DFT results

crystal  system  theory  remark  H binding energy at fixed charge state q = +1 (free-atom reference, positive = bound) [eV]
an O vacancy with added H near the interface of amorphous SiO2 on amorphous InGaZnO4  0.8 Å into the amorphous InGaZnO4 from interface 1  r2SCAN meta-GGA  one site in one model; the passivant doesn't stay bonded at the defect; not checked against measurements  4.15